Simulation summary

Compound	Case	Theory	Remark	Result
a free-standing (01-11) film of 6 cation layers cut from hexagonal (P-3m1) La2O3	indexed on a 3.9 × 3.9 × 6.1 Å cell, 2×1 cell, with 5 H2O taken up on each face per 55 Å² cell	r2SCAN+rVV10	not checked against measurements	spacing between cation layers 1 and 2 (counted from the surface, mean of both faces) 3.041 Å; spacing between cation layers 2 and 3 (counted from the surface, mean of both faces) 3.017 Å; spacing between cation layers 3 and 4 (counted from the surface, mean of both faces) 2.954 Å
Al(CH₃)Cl* -> Al(CH₃)* + Cl* on γ-TiAl(110) with Al termination	-	RPBE//rev-vdW-DF2	this method puts whole depositions too far uphill	reaction energy (each species adsorbed separately) 0.12 eV